First-principles data

crystal  case  theory  result
rock salt ZnS with Ca on 50% of the cation sites  stress-free, one quasi-random Zn24Ca24S48 cell  r²SCAN+rVV10  effective number of nearest neighbors of Zn 4.4; mean interatomic distance from Zn to its bonded neighbors 2.477 angstrom; effective number of nearest neighbors of Ca 5.8; mean interatomic distance from Ca to its bonded neighbors 2.788 angstrom; effective number of nearest neighbors of S 4.7; mean interatomic distance from S to its bonded neighbors 2.605 angstrom
TiCpCl3 adsorbed on Al-terminated Al3Ti(110) precovered with 5.0 C2H5 per nm²  slab area 1.4 × 10⁻¹⁴ cm² per cell  rev-vdW-DF2  work function shift upon adsorption 0.05 eV; highest harmonic vibrational frequency of the adsorbate 3167 cm-1